First-principles data

At the band alignment in DD-RSH-CAM (as a correction to r²SCAN+rVV10) level, a Sn2GeS6(0001) slab (space group P-31m, no. 162) (against: Si) shows a barrier for electrons from silicon by DD-RSH-CAM of -0.66 eV, a barrier for holes from silicon by DD-RSH-CAM of 1.98 eV and a limiting barrier from silicon by DD-RSH-CAM of -0.66 eV.